DFT-PBE predicts that the (0001) surface of beta-Si3N4 in P63/m (4.4 Å film) has an electron affinity of 4.5 eV. Experiment gives Si3N4 (amorphous) an electron affinity of 2.1 eV.